DFT results

Zn15PdTe15(010) surface (Pmn2_1); PET-MAD, on structures that it relaxed and DFT didn't (remark: on (010), S next to Pd and Zn, H to Pd); energy of H2S's fragments side by side by a learned potential, which relaxed the structures: -0.37 eV